Calculated properties

germanium diffusion along the (10-12)[1-210] symmetric tilt grain boundary in hexagonal close-packed ruthenium was studied in RPBE (remark: the same calculation in r2SCAN missed its lab check), where its migration barrier of the pair of substitutional Ge and a vacancy on Ru sites (along [1-210]) equals 2.07 eV, its migration barrier of the pair of substitutional Ge and a vacancy on Ru sites (along [10-1-1]) equals 2.54 eV and its migration barrier of the Ge interstitial or interstitialcy (along [1-210]) equals 0.87 eV.